Calculations on the (010) 180° DW in polar Pca21-phase ZrO₂ (with the tetragonal pattern kept and the polar layers shifted by half a cell, strained across the polar axis by +1.5% along a and 0% along b) with HSE06 on r2SCAN+rVV10 geometries (remark: not checked against measurements) yield a calculated energy band gap (of a single domain, on the supercell's k-mesh) of 5.50 eV, a calculated energy band gap (with the walls, on the supercell's k-mesh) of 5.48 eV, a ΔEv (relative to single domain) of 0.04 eV and a ΔEc relative to a single domain of 0.02 eV. Calculations on Cu₄Ge₄Sc₃ [Immm, #71] (r2SCAN structure, axes a < b < c) with HSE06 hybrid DFT yield a Fermi velocity averaged over the Fermi surface of 7.38 ×10⁵ m/s. With rev-vdW-DF2, we obtain for RuO₃ adsorbed on the Ru(0001) surface (remark: this method missed its lab check on binding energies) an adsorption free energy in the harmonic approximation at 200 °C and 10 Pa of -3.49 eV, an adsorption free energy in the harmonic approximation at 300 °C and 10 Pa of -3.21 eV and an adsorption free energy in the harmonic approximation at 400 °C and 10 Pa of -2.92 eV. Calculations on Hf5CuSb3 [P63/mcm] (r2SCAN structure) with GGA-PBEsol yield a Fermi velocity averaged over the Fermi surface of 4.13 ×10⁵ m/s. Calculations on the reaction O-H* + MoO2Br2 → O-MoO2Br* + HBr at a full inhibitor layer of acetic acid (bound by AcOH + OH* → C2H3O2* + H2O; 3.4 per nm²), less one molecule per cell, on amorphous SiO2 with 4.1 OH per nm² (1.45 nm² cell) with r2SCAN+rVV10 (remark: one patch of a glass that a learned potential made; the slab has a lower form) yield a reacting H–Br bond distance at the saddle point of 1.57 Å, a reacting Mo–O bond distance at the saddle point of 2.03 Å, a reacting O–H bond distance at the saddle point of 1.37 Å and a reacting Mo–Br bond distance at the saddle point of 2.96 Å. With r2SCAN+rVV10//rev-vdW-DF2, we obtain for the elementary step NH₃* → NH₂* + H* on C₆H₆-covered Mo(110) with 1.1 preadsorbed C₆H₆ per nm² (1.75 nm² cell) (remark: the same calculation in rev-vdW-DF2 missed its lab check on clean surfaces' barriers) an Ea from the adsorbed reactant of 0.79 eV and an ETS − E(separately adsorbed products) of 1.74 eV. With CCSD(T)//ωB97X-D3(BJ), we obtain for the gas-phase dissociation COS → CO + S (remark: not checked against measurements) a dissociation energy at 0 K of 3.06 eV. With LAK on r2SCAN geometries, we obtain for an O atom (of a hydroxyl; neighbours Zn at 1.98 Å (which has 5 O), Zn at 1.99 Å (4 O); H at 0.973 Å; 0.97 Å from the defect) at interstitial H (charge -1; as a hydroxyl; nearest metals Zn at 2.2 Å, Zn at 2.4 Å, Zn at 2.4 Å, Ga at 2.6 Å and In at 2.9 Å) in amorphous In-Ga-Zn oxide (In:Ga:Zn = 1:1:4) (remark: such values missed their lab check; a learned potential made the glass; it may ionize in a larger cell; metals trap two of the electrons, and in HSE06 such forms are almost never as stable as charge +1) a NQCC C_Q for ¹⁷O of -5.89 MHz and an EFG tensor asymmetry of 0.69.